1. InPd2Hf (P4/mmm), +1.6% isotropic strain within the (001) plane: r²SCAN+SOC density of electronic states g(E) within roughly 0.2 eV on either side of the Fermi level 0.500 states/eV per atom, ⟨vF⟩ 4.011 10⁵ m/s, ΔE vs. the undeformed cell 5.321 meV per atom, average of the two in-plane principal stresses (tension taken as positive) 2.956 GPa
2. CuPd5Cd2 (I4/mmm): WC density of electronic states g(E) within roughly 0.2 eV on either side of the Fermi level 0.622 states/eV per atom